{"formula": "rhombohedral MoS2", "case": "2D form, 2 ML", "xc": "non-SCC DFTB+LJ (tight binding)", "computed smallest direct gap [eV]": 2.200}
{"formula": "(10-10) AgTiGe surface", "sg": "P-62m, no. 189", "case": "17.5 Å thick film", "xc": "PBE", "mean nearest-neighbor separation [Å]": 2.618, "geometric slab thickness excluding atomic radii [Å]": 15.78, "minimum nearest-neighbour distance [Å]": 2.520}